Task: estimate the r2SCAN+D3(BJ) result for ZrPtSSe3 [P3m1] (+2.25% biaxial strain parallel to (0001), zero out-of-plane strain).
Answer: lowest optical-branch frequency at the BZ center (negative for an imaginary mode) 24.00 cm-1

Q: What does PET-MAD-S 1.6 (machine-learned potential) give for CaCuMgSi2 [I-4m2] (with the lattice vectors of CaAgMgSi2)?
A: The lowest optical-branch frequency at the BZ center (negative for an imaginary mode) is 90.85 cm-1.